First-principles data

* Ru(cymene)(chd) adsorbed on Ru(10-15) precovered with 5.9 O per nm², 1.69 nm² cell, chd: 1,3-cyclohexadiene, cymene: p-cymene: r²SCAN+rVV10//rev-vdW-DF2 (remark: the same calculation in rev-vdW-DF2 missed its lab check on clean surfaces; the layer rearranges into a higher form than its reference, and a lower one may exist; an adsorbate's ring lies on the surface, and has nearly left its metal; an adsorbed state may be short-lived; it may split as it lands; the search may have missed a lower arrangement of the layer) E$_{ad}$ (negative = bound) -3.75 eV, adsorption energy relative to that on the clean surface (positive = destabilized) 2.64 eV